Relaxed structures from a DFT study of Al on In's site near the interface of amorphous Al2O3 on amorphous In3GaZn2O8

They can include metastable forms and reference structures, such as a clean host or a free molecule. Learned potentials proposed many of the starting structures, and made any amorphous part.

A periodic cell (Al105Ga20In59O316Zn40), relaxed in HSE06:
540
Lattice="11 11 0 -11 11 0 0 0 26.1985" pbc="T T T"
O 0.335 10.059 0.214
O 0.338 21.067 0.204
O -3.457 9.467 0.251
O 7.541 9.459 0.254
In -2.764 3.529 0.406
In -2.743 14.512 0.403
O -5.473 7.197 0.62
O 5.529 7.172 0.619
In 2.569 3.733 0.665
In 2.589 14.75 0.675
Zn -4.083 11.225 0.791
Zn 6.962 11.232 0.811
Zn -7.404 11.336 0.767
Zn 3.602 11.337 0.773
O -1.751 5.172 1.024
O -1.754 16.164 1.027
Ga -5.256 5.316 1.056
In 3.465 7.454 1.109
O 1.315 7.708 1.145
In -1.616 9.087 1.09
O -5.012 14.189 1.145
Ga -5.265 16.285 1.05
In 3.455 18.477 1.095
O 1.306 18.707 1.137
In -1.611 20.095 1.094
O 5.998 14.184 1.151
O 3.861 5.211 1.425
In 0.109 6.002 1.423
O 3.874 16.229 1.414
In 0.105 17.002 1.429
Zn 0.027 2.365 1.65
Zn 0.082 13.394 1.636
O -1.854 2.273 1.742
O -1.794 13.248 1.714
O -7.744 9.678 1.75
O 3.276 9.675 1.762
O -7.723 13.022 1.923
O 3.321 13.023 1.937
Zn 1.336 9.708 1.958
Zn -9.684 9.751 1.965
O 1.027 3.956 2.273
O 1.061 14.963 2.289
O -1.512 7.481 2.409
O -5.139 11.12 2.422
O 5.9 11.124 2.44
O -1.54 18.482 2.408
O -2.117 10.487 2.599
O 8.868 10.51 2.576
O -10.175 11.768 2.638
O 0.909 11.776 2.61
Zn -2.517 5.722 2.728
Zn -2.532 16.722 2.725
O -4.455 5.689 2.755
In -5.65 13.108 2.772
In 5.371 13.115 2.794
O -4.472 16.659 2.753
O -7.095 7.268 3.148
O 3.929 7.26 3.166
Zn 4.122 5.14 3.424
Zn 4.124 16.203 3.418
Ga -0.651 11.078 3.524
Ga -8.67 12.521 3.489
Ga 2.402 12.516 3.511
Zn -2.124 13.702 3.542
Zn -2.128 2.684 3.581
O 0.597 6.498 3.627
In -6.746 9.441 3.582
In 4.269 9.444 3.585
Ga 10.282 11.021 3.64
O 0.566 17.48 3.62
O 0.259 20.401 3.644
O 0.273 9.43 3.656
O -3.834 12.947 3.95
O -1.566 4.488 4.043
O 7.144 12.917 4.043
O -1.561 15.487 4.026
Ga -0.774 7.732 4.121
Ga -0.801 18.719 4.118
O -4.862 8.944 4.188
O 6.129 8.932 4.235
In -3.734 10.706 4.16
In 7.267 10.67 4.165
O -6.271 14.474 4.177
O 4.777 14.555 4.16
In 0.649 4.43 4.307
Zn 2.349 7.09 4.334
O -7.473 11.342 4.287
O 3.67 11.389 4.322
In 0.649 15.417 4.333
Zn 2.308 18.09 4.297
In -4.547 6.934 4.586
In 6.412 6.885 4.577
O -0.95 12.481 4.617
O -0.978 1.488 4.682
O 2.681 5.248 4.842
O 2.665 16.257 4.844
O 1.741 2.568 4.892
O 1.801 13.565 4.898
O -2.434 7.166 5.007
O -2.482 18.129 4.991
O -8.058 8.684 5.23
O 2.983 8.712 5.25
Zn 1.205 9.467 5.407
O 8.947 10.143 5.436
Zn 1.18 20.456 5.4
O -2.173 10.181 5.609
In -4.708 13.853 5.622
In 6.337 14.024 5.605
O -4.11 5.075 5.696
O -4.17 15.97 5.673
O -0.14 8.092 5.908
O -0.188 19.087 5.903
O -4.672 11.497 5.992
In -2.007 5.004 6.075
Zn -6.706 11.501 6.059
Zn 4.573 11.507 6.069
In -2.065 15.985 6.051
In 3.057 3.853 6.241
O 6.589 11.389 6.243
In 3.142 14.874 6.222
O 0.139 4.842 6.301
O -5.827 6.967 6.269
O 5.205 6.953 6.296
O 0.081 15.855 6.303
Zn 1.022 1.576 6.494
In 8.966 12.01 6.484
In -1.836 12.059 6.488
Zn 1.212 12.559 6.533
O -6.518 13.385 6.617
O 4.594 13.408 6.569
O -2.888 3.005 6.769
O -2.892 13.941 6.75
In -2.172 19.439 6.796
In -2.097 8.416 6.85
O -9.773 10.643 6.864
O 1.25 10.636 6.889
Zn 0.407 6.569 7.08
In -7.126 8.258 7.125
In 3.982 8.331 7.122
Zn 0.337 17.579 7.076
Zn -5.137 5.522 7.333
Zn -5.176 16.428 7.301
O -0.363 13.009 7.485
O -0.509 1.851 7.579
O -6.682 10.282 7.61
O 4.587 10.327 7.646
O -1.714 17.445 7.623
O 2.055 2.777 7.743
O -1.628 6.419 7.654
O 2.175 13.794 7.743
O 1.823 7.761 7.855
O 7.144 8.957 7.901
O 1.77 18.759 7.863
O -3.806 8.743 7.983
In -4.56 10.755 7.998
O 4.139 4.688 8.087
Al 6.485 10.778 8.07
O 4.189 15.698 8.064
Ga 0.958 9.448 8.229
Ga 0.933 20.478 8.219
O 8.206 11.429 8.383
O -2.637 11.559 8.399
In -7.034 13.52 8.701
In 4.059 13.492 8.666
O -0.796 9.137 8.782
O 5.962 12.571 8.843
In -3.237 13.767 8.847
In 7.737 13.751 8.846
O -0.82 20.169 8.79
O -4.184 4.805 8.918
O -5.063 12.708 8.92
O -4.192 15.804 8.913
In 0.332 2.954 9.099
In 0.381 13.987 9.1
Zn -2.365 5.573 9.249
O -6.633 8.023 9.22
O 4.391 8.053 9.211
Zn -2.374 16.584 9.237
O -1.579 3.816 9.688
O -1.565 14.831 9.69
Zn 2.288 7.509 9.798
In 6.572 8.185 9.767
O -9.177 9.637 9.838
O 1.877 9.639 9.825
In 4.016 10.124 9.835
Zn 2.256 18.506 9.809
In -4.45 8.145 9.875
In -7.043 10.092 9.855
In 4.82 5.199 10.044
O 6.141 10.232 10.007
O -7.735 12.046 9.984
O 3.29 12.06 9.979
In 4.804 16.188 10.047
In 9.263 11.054 10.097
O -4.931 10.172 10.174
In -1.733 11.095 10.191
Ga -0.861 8.05 10.33
O -0.102 12.287 10.323
Ga -0.857 19.063 10.333
O -0.15 1.289 10.381
O 1.779 3.741 10.374
O -2.507 7.187 10.399
O 1.811 14.754 10.372
O -2.518 18.222 10.354
O 0.524 6.92 10.615
O 0.503 17.901 10.612
Zn -9.486 11.425 10.676
Zn 1.544 11.413 10.661
O 4.64 14.221 10.664
O -6.412 14.255 10.708
O 7.966 12.67 10.834
Zn 5.97 12.533 10.877
Zn -5.062 12.643 10.918
O -3.039 12.685 10.88
O 3.205 6.314 11.034
O 3.193 17.311 11.037
O -5.014 6.506 11.125
O 5.998 6.563 11.071
O -1.174 9.514 11.507
Ga 2.996 13.781 11.527
O -1.172 20.518 11.505
Ga -8.049 13.806 11.56
In 1.394 5.325 11.817
In 1.414 16.312 11.825
In -1.787 2.941 11.856
In -1.807 13.993 11.866
O -7.29 9.534 12.013
O 3.734 9.557 12.004
Zn -3.152 6.398 12.144
Zn -3.179 17.45 12.113
In -6.539 7.481 12.28
In 4.477 7.504 12.254
O -8.909 12.339 12.311
O 2.101 12.337 12.295
O -0.171 3.99 12.408
O -0.166 15.002 12.407
O -3.052 4.533 12.599
O -3.075 15.576 12.581
O -4.796 8.544 12.714
O 6.213 8.564 12.72
O -5.655 12.222 12.689
O 5.36 12.217 12.676
O 2.879 4.138 12.832
Zn -5.495 10.334 12.799
O 2.922 15.114 12.805
Zn 5.48 10.336 12.877
O -0.984 1.423 13.32
Ga -1.099 8.975 13.295
O -0.98 12.426 13.294
Ga -1.097 19.981 13.289
O -2.326 7.593 13.494
O -2.323 18.595 13.484
Ga 0.836 1.456 13.606
In 2.453 9.451 13.647
Ga 0.841 12.458 13.585
O 0.608 8.402 13.732
In -8.549 9.453 13.659
O 0.608 19.398 13.731
O 0.85 5.692 13.967
O 3.416 7.542 13.987
O 0.887 16.68 13.978
O 3.396 18.531 14.003
Al -0.058 4.227 14.13
Al -0.051 15.232 14.131
Ga -5.103 13.056 14.201
Ga 5.897 13.053 14.197
O -5.329 14.898 14.232
O 5.675 14.892 14.241
Al -3.478 4.215 14.28
Al -3.486 15.236 14.264
Zn 3.838 4.489 14.363
O -3.295 13.434 14.439
Zn 3.835 15.472 14.365
O 7.699 13.416 14.465
In -3.895 8.506 14.59
In 7.117 8.504 14.596
O -9.653 10.969 14.57
O 1.353 10.974 14.556
O 0.935 2.906 14.733
O -4.652 10.456 14.68
O 6.347 10.451 14.703
O 0.937 13.903 14.72
O -1.584 9.948 14.815
O 9.413 9.941 14.818
Al 0.726 7.094 14.931
Al 0.738 18.092 14.929
O -1.564 4.501 15.017
O -1.568 15.516 14.988
In -1.866 12.097 15.196
In 9.136 12.088 15.216
O -3.729 5.7 15.355
O -3.731 16.71 15.35
O -7.953 9.38 15.726
O 3.045 9.382 15.717
O -0.812 7.263 15.848
Al 3.626 7.634 15.841
O -0.807 18.258 15.84
O 4.043 5.775 15.903
Al -2.036 5.966 15.944
Al -7.377 7.63 15.851
O -5.391 7.68 15.948
O -5.75 12.582 15.924
O 5.243 12.579 15.922
O 4.04 16.769 15.905
Al -2.035 16.967 15.934
O 5.611 7.686 15.951
O 1.908 6.872 16.188
O 1.905 17.873 16.202
O 3.008 3.535 16.283
Al -1.247 8.973 16.293
Al -9.185 10.535 16.272
Al 1.812 10.537 16.262
Al -4.854 11.07 16.293
Al 6.143 11.076 16.31
O 3.005 14.532 16.277
Al -1.24 19.965 16.293
Al -5.241 5.856 16.392
Al 5.761 5.862 16.394
Al 1.216 2.656 16.491
Al 1.212 13.655 16.479
O -2.936 8.491 16.614
O 8.071 8.482 16.618
O -0.62 2.08 16.679
Al 2.373 5.199 16.701
O -0.626 13.085 16.662
Al 2.371 16.196 16.701
O -3.175 11.425 16.783
O 7.824 11.42 16.797
O 0.275 9.732 16.931
O -8.96 12.157 16.886
O 2.032 12.157 16.884
O 0.276 20.728 16.937
O 0.645 4.322 17.048
Al -6.46 13.878 16.953
Al 4.537 13.877 16.952
O 0.644 15.317 17.043
O -5.266 15.191 17.219
O 5.732 15.188 17.223
Al -1.225 3.589 17.403
O -5.513 9.856 17.393
O 5.486 9.856 17.402
Al -1.226 14.584 17.409
O -2.113 5.17 17.525
Al -4.473 8.283 17.488
Al 6.529 8.285 17.49
O -2.113 16.165 17.512
O -2.962 13.901 17.842
O 8.038 13.904 17.84
O -7.168 7.762 17.863
O 3.827 7.763 17.86
O -4.385 6.417 17.962
O -4.383 17.418 17.963
Al -3.74 4.476 18.112
Al -3.737 15.476 18.11
O -8.423 10.277 18.215
O 2.577 10.279 18.212
Al -6.929 9.417 18.336
Al 4.068 9.416 18.339
Al -3.09 12.244 18.343
Al 7.91 12.248 18.351
O 2.531 5.323 18.453
O -6.797 13.049 18.451
O 4.198 13.048 18.451
O 2.532 16.319 18.453
Al 0.819 9.641 18.67
Al -8.463 12.157 18.712
Al 2.534 12.156 18.711
Al 0.819 20.64 18.676
O 1.423 2.592 18.826
O 1.421 13.591 18.831
Al 2.688 6.981 18.954
Al 2.69 17.979 18.955
Al 1.087 4.391 19.083
Al 1.091 15.388 19.087
O -0.806 3.515 19.192
O 1.31 8.024 19.162
O -4.205 8.56 19.244
O 6.798 8.561 19.246
O -4.539 11.631 19.162
O 6.458 11.636 19.164
O -0.807 14.513 19.194
O 1.312 19.021 19.165
O -0.86 9.117 19.277
O -0.859 20.116 19.283
O 0.022 5.779 19.449
O -1.677 11.909 19.363
O 9.321 11.91 19.368
Al -0.119 1.874 19.549
O 0.024 16.775 19.451
O -10.23 11.224 19.572
O 0.77 11.222 19.573
Al -0.118 12.873 19.556
Al -3.808 6.83 19.692
Al -3.806 17.831 19.692
O -3.519 4.778 19.869
Al -0.354 7.465 19.911
O -3.515 15.778 19.867
Al -0.353 18.462 19.912
Al -1.582 5.068 19.957
O -2.095 6.837 20.031
Al -5.932 12.578 19.966
Al 5.064 12.581 19.968
Al -1.581 16.067 19.962
O -2.093 17.835 20.031
O -6.494 9.397 20.133
O 4.505 9.396 20.134
Al -4.643 10.025 20.281
Al 6.354 10.025 20.281
Al -1.53 10.382 20.263
Al 9.466 10.382 20.265
O -7.658 11.917 20.395
O 3.338 11.917 20.397
O 3.407 6.809 20.552
O 3.409 17.807 20.553
O 1.809 4.346 20.913
O -5.091 6.426 20.877
O 5.909 6.426 20.874
O 1.816 15.344 20.915
O -5.104 13.875 20.969
O 5.89 13.874 20.976
O -3.046 10.238 21.055
O 7.95 10.239 21.056
O 0.424 1.925 21.287
Al -6.199 7.806 21.29
Al 4.799 7.804 21.292
O 0.428 12.922 21.292
Al -4.886 15.674 21.328
Al 6.112 15.674 21.333
O -5.447 11.408 21.381
O 5.549 11.407 21.381
Al -7.226 10.523 21.472
Al 3.778 10.525 21.475
Al -10.072 11.211 21.475
Al 0.935 11.208 21.474
O -1.186 4.662 21.635
O 0.132 7.454 21.624
O -8.939 9.855 21.558
O 2.066 9.852 21.56
O -1.182 15.66 21.638
O 0.131 18.453 21.625
Al 2.917 5.528 21.651
O -0.61 10.428 21.745
O 10.385 10.429 21.747
Al 2.919 16.529 21.657
O -4.863 8.833 21.955
O 6.134 8.832 21.956
Al 1.344 3.127 22.097
Al 1.352 14.125 22.099
O 4.335 4.604 22.218
O 4.334 15.604 22.23
Al -4.512 12.72 22.303
Al 6.484 12.716 22.31
Al 1.677 8.176 22.395
Al 1.673 19.18 22.395
Al 0.082 5.779 22.526
Al 0.084 16.781 22.529
O -7.403 8.287 22.584
O 3.596 8.276 22.591
Al -3.473 9.609 22.643
Al 7.522 9.608 22.644
O -2.854 13.322 22.7
O 8.142 13.322 22.7
O -3.848 4.88 22.844
O 1.854 6.324 22.813
O -3.844 15.878 22.838
O 1.856 17.33 22.814
Al -2.2 4.134 22.991
O -8.267 13.442 23.016
O 2.736 13.435 23.023
Al -2.197 15.133 22.994
O 0.6 4.062 23.347
O -7.044 10.943 23.284
O 3.961 10.936 23.289
O 0.612 15.068 23.346
Al -0.586 10.006 23.435
O -10.008 11.438 23.438
O 0.994 11.429 23.441
Al -0.595 21.005 23.436
O -2.062 8.918 23.464
Al -6.883 14.423 23.523
Al 4.119 14.417 23.531
O -2.069 19.915 23.464
O -3.996 11.108 23.557
O 6.998 11.104 23.558
O -5.442 13.405 23.689
O 5.561 13.403 23.699
O -1.229 5.91 23.756
O -1.228 16.909 23.758
O 0.71 8.818 23.864
Al -8.375 11.88 23.877
Al 2.628 11.87 23.882
O 0.704 19.822 23.862
O 4.963 6.439 24.106
O -6.035 6.455 24.106
Al -4.49 5.779 24.249
Al -6.899 7.923 24.215
Al 4.102 7.908 24.22
Al -4.489 16.769 24.247
Al -5.614 10.822 24.331
Al 5.388 10.807 24.343
Al -2.475 12.521 24.258
Al 8.526 12.53 24.261
Al -1.799 7.4 24.413
Al -1.802 18.398 24.416
O -1.683 3.374 24.611
O -1.194 11.327 24.564
O 9.802 11.331 24.562
O -1.671 14.369 24.61
O -3.491 7.136 24.841
O -5.653 9.119 24.806
O 5.347 9.104 24.812
O -3.492 18.124 24.845
Al 0.053 3.824 24.982
Al 0.067 14.82 24.98
O -7.013 14.393 25.307
O 3.989 14.381 25.316
O 2.776 19.067 25.348
Al 0.509 0.597 25.352
O 2.781 8.052 25.359
Al 0.513 11.589 25.356
O -4.425 4.647 25.608
Al 0.979 8.409 25.627
O -8.672 11.63 25.551
O 2.332 11.604 25.555
O -3.559 12.795 25.649
Al -5.333 13.591 25.592
Al 5.662 13.569 25.605
O -4.425 15.621 25.593
Al 0.973 19.416 25.627
O 7.443 12.794 25.652
O -0.781 7.787 25.791
Al -4.499 8.228 25.818
Al 6.503 8.216 25.826
O -5.832 11.767 25.822
O 5.174 11.754 25.833
O -0.788 18.794 25.791
O 0.407 2.305 25.88
O 0.433 13.301 25.867
O 1.011 4.918 25.982
O 1.012 15.912 25.992
